{"compound": "gas-phase reaction VH4 + NH3 → VH3(NH2) + H2", "method": "transition-state theory on PBE0-D3(BJ)", "remark": "not checked against measurements; the reactants first form a complex; the barrier from the reactants' complex may be much higher; at the collision or kT/h limit", "log10(k′/s⁻¹), with k′ the pseudo-first-order rate constant at 100 Pa co-reactant and 300 °C": 7.0, "log10(k′/s⁻¹), with k′ the pseudo-first-order rate constant at 100 Pa co-reactant and 400 °C": 6.9}
{"compound": "AlCpI2 adsorbed on Al/Ir-terminated IrAl(110)", "method": "optB88-vdW//rev-vdW-DF2", "remark": "the same calculation in rev-vdW-DF2 missed its lab check on binding energies; some starts fell apart, so it may be short-lived", "adsorption free energy in the harmonic approximation at 200 °C and 10 Pa [eV]": -1.87, "adsorption free energy in the harmonic approximation at 300 °C and 10 Pa [eV]": -1.54, "adsorption free energy in the harmonic approximation at 400 °C and 10 Pa [eV]": -1.22}
{"compound": "sapphire (alumina)", "system": "Ca substituting for Al (Ca_{Al}), N↑ − N↓ equivalent to 2 μB at q = +1 and 1 μB at q = 0", "method": "DD-r2SCAN", "(0/+) charge transition level above the VBM [eV]": 1.60, "(0/+) charge transition level below the CBM [eV]": 8.55}
{"compound": "Si₀.₅Ge₀.₅(100)-(2×1) slab whose dimer atoms each carry one H", "system": "C atom (in C5H9N2, which has no bond to the surface; bonded to H and 2 N) of reacted 1,3-dimethylimidazol-2-ylidene (turned into C5H9N2 (with H from the slab, with no bond to the surface)), areal coverage of 0.82 per square nanometer", "method": "r2SCAN ΔSCF on r2SCAN+rVV10 geometries", "remark": "not checked against measurements; one random arrangement of the alloy; other products may be lower; a charge-transfer final state, so the main line may lie higher", "core-level C 1s binding-energy shift (relative to C bonded to 2 N in gaseous IMe) [eV]": 1.12, "final-state (screening) part of the C 1s shift (relative to C bonded to 2 N in gaseous IMe) [eV]": -2.19}
{"compound": "aqueous cleavage of the Si-O bond of Si(OH)3-OB(OH)3⁻ (a cluster model of borosilicate glass) by F⁻", "system": "plus 3 explicit H2O, etchant conc. 1 M, proceeding associatively", "method": "PBE0-D3(BJ)/SMD//B3LYP-D4", "remark": "this method missed its lab check; continuum solvation is poor at so high a charge", "Gibbs free energy barrier at 25 °C (largest rise from the reactants or any preceding minimum) [kJ/mol]": 82.4, "common logarithm of the transition-state theory (TST) rate per bond per second in 1 molar etchant at 25 °C": -1.6}
{"compound": "interstitial H near the interface of SiO2 on Si(001) under 1.5% biaxial tension", "system": "distance to interface 1 = 5.5 Å, in a-SiO₂, CN(O) = 1 at q = +1, CN(Si) = 1 at q = -1", "method": "HISS", "remark": "one site in one model; shallow levels aren't counted", "equilibrium charge state at E_F = E_VBM of Si [e]": 1, "q at E_F = E_CBM of Si [e]": -1}
{"compound": "RuCp2 adsorbed on a free monolayer of WS2", "system": "0.72 intact molecules per nm²", "method": "r2SCAN+rVV10", "shortest adsorbate-surface C(ads)···S(surf) contact (non-bonded) [Å]": 3.41}
{"compound": "gas-phase dissociation InH2(SMe) → InH(SMe) + H", "method": "PBE0-D3(BJ)//ωB97X-D3(BJ)", "remark": "not checked against measurements", "bond dissociation energy at 0 K [eV]": 2.85}